HSE run on LaAg2AlIn in No. 123 (remark: doubtful: it includes the strain energy of another functional's geometry) finished: formation energy = -0.38 eV/atom
GGA-PBEsol run on SnHfSi2O7 in C2 finished: formation energy = -2.72 eV/atom
HSE run on HfNb7C6Si2 in P3m1 finished: formation energy = -0.71 eV/atom
PET-MAD-S 1.6+D3(BJ) (machine-learned potential) run on CuAg3Zn2Si2S8 in No. 5 finished: formation energy = -0.69 eV/atom
BEEF-vdW run on TaNb2As in No. 82 (remark: doubtful: it includes the strain energy of another functional's geometry) finished: formation energy = -0.37 eV/atom
SOGGA11 run on Ru2IrCo2 in R3m (remark: doubtful: it includes the strain energy of another functional's geometry) finished: formation energy = 0.12 eV/atom
PET-OMat-S (machine-learned potential) run on Mg2Pd5Al in Pbam finished: formation energy = -0.76 eV/atom
PET-MAD-S 1.6+D3(BJ) (machine-learned potential) run on Cd3HgS2Se2 in No. 160 finished: formation energy = -0.64 eV/atom
GGA-PBEsol run on PdPt3P2Te6 in C2/m finished: formation energy = -0.30 eV/atom
vdW-DF-cx run on Ti2Au in No. 139 finished: formation energy = -0.37 eV/atom
optB86b-vdW run on MgScZrIr in F-43m (remark: doubtful: it includes the strain energy of another functional's geometry) finished: formation energy = -0.49 eV/atom
r²SCAN run on TaAg3Pt in Cm finished: formation energy = 0.01 eV/atom
mBEEF run on Mg4La2PtCu in Amm2 (remark: doubtful: it includes the strain energy of another functional's geometry) finished: formation energy = -0.50 eV/atom
GGA-PBEsol run on Sc6Rh5Ge in No. 71 finished: formation energy = -0.93 eV/atom
GGA-PBEsol run on BeZnCd2SeTe3 in No. 8 finished: formation energy = -0.39 eV/atom
GGA-PBEsol run on CaCrO4 in No. 74 finished: formation energy = -2.40 eV/atom; vs experimental value: CaCrO4 (I41/amd): formation enthalpy -1379.1 kJ/mol (single crystal, 298 K)